Calculated properties

| Compound | Case | Functional | Average silicon–tungsten distance for the bonds that attach the adsorbate to the surface [Å] | Average carbon–tungsten distance for the bonds that attach the adsorbate to the surface [Å] | Average nitrogen–tungsten distance for the bonds that attach the adsorbate to the surface [Å] | Mean q<sub>B</sub> of the largest adsorbed fragment of each molecule [e] | Δμ per cell vs. the uninhibited surface (positive for positive end outward) [e Å] |
|---|---|---|---|---|---|---|---|
| W(110) (clean surface) | inhibitor layer of (dimethylamino)trimethylsilane (bound by SiMe3(NMe2) → SiC5H14N* + ½ H2), supercell area 1.48 nm², surface density 0.7 molecules per nm² | r2SCAN+rVV10 | 3.15 | 2.36 | 2.36 | -0.60 | 0.89 |